Simulation summary

We ran PBEsol on BaIn4Ga3 [P4/mmm] and found that its N(E) within ~0.4 eV of E_F is 0.335 states/eV per atom.
We ran PBEsol on a neutral Hf vacancy in HfNbZn2 [P4/mmm] (32-atom cell) and found that its N(E) within ~0.4 eV of E_F is 0.702 states/eV per atom.
When a Mg-for-Bi substitution in trigonal Au₆GeBi₂ [P3̄] (1/6 substitution) is calculated with HSE12s, the N(E) within ~0.4 eV of E_F is 0.285 states/eV per atom.
When orthorhombic HfAgZn₁₄ [Amm2] is calculated with optB88-vdW, the N(E) within ~0.4 eV of E_F is 0.295 states/eV per atom.